crystal, space group, case, theory, remark, result
Co, P63/mmc, "in shear on (11-22) along [-1-123], other stresses relaxed", RPBE, not checked against measurements; the functionals may not fail in the same way, shear strain (engineering) at peak stress 12.2 %
aluminum nitride (AlN), P63mc, "periodically ordered alloy containing 1 B_Al per 8 Al lattice sites, wurtzite structure, neutral Al7BN8 cell of symmetry P3m1, in shear on (10-10) along [-12-10], other stresses relaxed", DFT-r2SCAN, not checked against measurements; the structure may change to another form before the highest stress; earlier instabilities weren't tested, shear strain (engineering) at peak stress 20 %; ideal shear strength change (τ_alloy − τ_host)/τ_host -18.4 %